At the r2SCAN+SOC level, Pb substituting for Nb in Nb2AlC MAX phase [P63/mmc] (1 in 16) shows an average DOS within approximately ±0.4 eV of the Fermi level of 0.371 states/eV per atom. At the MACE-MPA-0 (machine-learned potential) level, La4Ba2Sb3O2 [I4/mmm] shows a C44 of 20.22 GPa, a Hill-averaged Poisson ratio of 0.274, a v_L (polycrystal) of 3.497 km s⁻¹, a transverse elastic wave velocity in the polycrystal of 1.952 km s⁻¹ and a Debye temperature from elastic constants of 206.4 K. At the LDA level, the (101) surface plane of CaRbCl3 [P4/mbm] (film thickness 8.7 Å) shows an electron affinity of 2.88 eV. According to WC, ZnPdSrGe2 [I-4m2] has an average DOS within approximately ±0.4 eV of the Fermi level of 0.332 states/eV per atom. At the HSE06 level, the (100) surface plane of InAgAuPd [I-4m2] (film thickness 6.2 Å) shows an average DOS within approximately ±0.2 eV of the Fermi level of 0.273 states/eV per atom. At the GGA-PBEsol level, a Ta-on-Sc substitution (Ta_Sc) (next to 3 N) in Sc8CN3 [R-3m] (1/16 substitution) shows an average DOS within approximately ±0.4 eV of the Fermi level of 0.665 states/eV per atom. According to HSE06, a Zn-on-Bi substitution (Zn_Bi) (site 2 of 2) in rhombohedral BiBaO3 (1/6 substitution) (remark: doubtful: the cell isn't fully relaxed) has a calculated widest gap in the density of states around E_F of 0.461 eV and a calculated energy gap between occupied and unoccupied states of 0.000 eV. According to r2SCAN+D3(BJ), a neutral Mo vacancy (Vac_Mo) in NbMo2VO8 [Cmmm] (24 atoms per supercell) (remark: not the ground state) has an average DOS within approximately ±0.4 eV of the Fermi level of 0.288 states/eV per atom, a spin polarisation near the Fermi level of 53.18 %, a total spin magnetic moment of the cell of 3.998 Bohr magnetons and a maximum atom-resolved spin moment of 1.504 Bohr magnetons. At the HSE06 level, the (110) surface of Hf2Nb2CN3 [P2/m] (5.3 Å film) (remark: doubtful: it includes the strain energy of another functional's geometry) shows an E_surf of 2.01 J/m^2. According to AM05, the (010) surface plane of SnGaAu3 [P2_1/m] (film thickness 8.4 Å) (remark: doubtful: it includes the strain energy of another functional's geometry) has an E_surf of 0.95 J/m^2. According to PET-OMAD-S (machine-learned potential), Zn substituting for Pd (next to 11 Ag and 1 Pd) in Pd3Ag13 [Amm2] (1 in 6) has an energy of substitution of -0.13 eV. At the r²SCAN level, a neutral In vacancy (V_In) (site 2 of 3) in In3Cu4ScO8 [P2/m] (32 atoms per supercell) shows a total spin magnetic moment of the cell of 3 Bohr magnetons and a maximum atom-resolved spin moment of 0.273 Bohr magnetons.